DFT results

wurtzite-phase Zn$_{0.67}$Mg$_{0.33}$O (0001) layer between two grounded Nb-terminated NbN (111) contacts, 8 cation planes thick, ordered alloy with zigzag chains of the rarer cation, rock-salt NbN strained to fit the film, single domain by r2SCAN+rVV10 (remark: not checked against measurements) => mean out-of-plane polar cation–anion displacement δ$_{z}$ in the bulk crystal 0.61 Å
shorted FeCAP made of (001)-oriented Pca21 Hf$_{0.5}$Zr$_{0.5}$O$_{2}$ and (0001)-oriented, nitrogen-terminated WN electrodes, 8 cation planes thick, ordered alloy, NiAs-type WN strained to fit the film, abrupt single-domain model, polarization counted from cubic fluorite by r2SCAN+rVV10 (remark: not checked against measurements) => mean out-of-plane polar cation–anion displacement δ$_{z}$ in the bulk crystal 0.29 Å
shorted MIM structure with iridium-terminated IrAl(001) plates and a (001)-oriented P4mm BaTiO$_{3}$ insulator, 16 cation planes thick, ending in TiO2 below and BaO above, CsCl-type IrAl strained to fit the film, abrupt single-domain model, polarized away from the top interface by r2SCAN+rVV10 (remark: not checked against measurements) => mean out-of-plane polar cation–anion displacement δ$_{z}$ in the bulk crystal 0.14 Å
(0001)-oriented wurtzite-type AlN between Ru(0001) electrodes at zero bias, 6 cation planes thick, hcp Ru strained to fit the film, abrupt single-domain model by r2SCAN+rVV10 (remark: not checked against measurements) => mean out-of-plane polar cation–anion displacement δ$_{z}$ in the bulk crystal 0.59 Å
a shorted capacitor of wurtzite GaN (0001) between Ti-ended TiN(111) electrodes, 8 cation planes thick, rock-salt TiN strained to fit the film, abrupt single-domain model by r2SCAN+rVV10 (remark: not checked against measurements) => mean out-of-plane polar cation–anion displacement δ$_{z}$ in the bulk crystal 0.64 Å
shorted PbTiO$_{3}$ FeCAP (P4mm phase, (001) orientation) with SrO-terminated SrRuO$_{3}$(001) on both sides, 9 cation planes thick, ending in TiO2, cubic perovskite SrRuO3 strained to fit the film, abrupt single-domain model, polarity named as it started by r2SCAN+rVV10 (remark: not checked against measurements) => mean out-of-plane polar cation–anion displacement δ$_{z}$ in the bulk crystal 0.41 Å
wurtzite-phase AlN (0001) layer between two grounded Si-terminated CoSi$_{2}$ (111) contacts, 8 cation planes thick, fluorite-type CoSi2 strained to fit the film, abrupt single-domain model by r2SCAN+rVV10 (remark: not checked against measurements) => mean out-of-plane polar cation–anion displacement δ$_{z}$ in the bulk crystal 0.59 Å
short-circuited capacitor of tetragonal P4mm KNbO$_{3}$(001) with TiC(001) electrodes, 16 cation planes thick, ending in NbO2 below and KO above, rock-salt TiC strained to fit the film, abrupt single-domain model, polarized toward the top interface by r2SCAN+rVV10 (remark: not checked against measurements) => mean out-of-plane polar cation–anion displacement δ$_{z}$ in the bulk crystal 0.14 Å
wurtzite AlN(0001) thin-film capacitor with its top and bottom Pt(111) electrodes shorted together, 16 cation planes thick, fcc Pt strained to fit the film, abrupt single-domain model by r2SCAN+rVV10 (remark: not checked against measurements) => mean out-of-plane polar cation–anion displacement δ$_{z}$ in the bulk crystal 0.59 Å
shorted FeCAP made of (001)-oriented Pca21 ZrO$_{2}$ and (111)-oriented, nitrogen-terminated TaN electrodes, 8 cation planes thick, rock-salt TaN strained to fit the film, abrupt single-domain model, polarization counted from cubic fluorite, polarity named as it started by r2SCAN+rVV10 (remark: not checked against measurements) => mean out-of-plane polar cation–anion displacement δ$_{z}$ in the bulk crystal 0.29 Å
wurtzite Al$_{0.67}$Sc$_{0.33}$N(0001) thin-film capacitor with its top and bottom Al(111) electrodes shorted together, 8 cation planes thick, ordered alloy with zigzag chains of the rarer cation, fcc Al strained to fit the film, abrupt single-domain model by r2SCAN+rVV10 (remark: not checked against measurements) => mean out-of-plane polar cation–anion displacement δ$_{z}$ in the bulk crystal 0.50 Å
(0001)-oriented wurtzite-type Al$_{0.67}$Sc$_{0.33}$N between Ru(0001) electrodes at zero bias, 6 cation planes thick, ordered alloy with zigzag chains of the rarer cation, hcp Ru strained to fit the film, abrupt single-domain model by r2SCAN+rVV10 (remark: not checked against measurements) => mean out-of-plane polar cation–anion displacement δ$_{z}$ in the bulk crystal 0.50 Å
a shorted capacitor of wurtzite Al0.67Sc0.33N (0001) between W(110) electrodes, 6 cation planes thick, ordered alloy with zigzag chains of the rarer cation, bcc W strained to fit the film, abrupt single-domain model by r2SCAN+rVV10 (remark: not checked against measurements) => mean out-of-plane polar cation–anion displacement δ$_{z}$ in the bulk crystal 0.50 Å
a shorted capacitor of wurtzite AlN (0001) between RuAl(110) electrodes, 8 cation planes thick, CsCl-type RuAl strained to fit the film, abrupt single-domain model by r2SCAN+rVV10 (remark: not checked against measurements) => mean out-of-plane polar cation–anion displacement δ$_{z}$ in the bulk crystal 0.59 Å
wurtzite-phase AlN (0001) layer between two grounded Si-terminated NiSi$_{2}$ (111) contacts, 8 cation planes thick, fluorite-type NiSi2 strained to fit the film, abrupt single-domain model by r2SCAN+rVV10 (remark: not checked against measurements) => mean out-of-plane polar cation–anion displacement δ$_{z}$ in the bulk crystal 0.59 Å
thin-film Al$_{0.67}$Sc$_{0.33}$N(0001) capacitor (wurtzite phase, NbO$_{2}$-terminated SrNbO$_{3}$(001) electrodes, short-circuited), 8 cation planes thick, ordered alloy with zigzag chains of the rarer cation, cubic perovskite SrNbO3 strained to fit the film, abrupt single-domain model, polarity named as it started by r2SCAN+rVV10 (remark: not checked against measurements) => mean out-of-plane polar cation–anion displacement δ$_{z}$ in the bulk crystal 0.50 Å